Simulation summary

tetrataenite (NiFe) (+3% uniaxial strain along [001], other dimensions held) was studied in GGA-PBEsol, where its net magnetic moment μ equals 1.60 Bohr magnetons per atom. Measurements on unstrained Fe0.5Ni0.5 (alloy, Fm-3m) find a saturation moment per atom of 1.56 μB (single crystal, 300 K, disordered, volume magnetization). Within GGA-PBE, Sr₂GeMnO₆ in No. 164 (remark: not the ground state) is found to have a net magnetic moment μ of 0.30 Bohr magnetons per atom.